First-principles data

AlSi$_2$C$_2$N [R3m] by r2SCAN → cell volume per atom 10 A^3/atom
SrZnOSe [R3m] by rev-vdW-DF2 → cell volume per atom 21 A^3/atom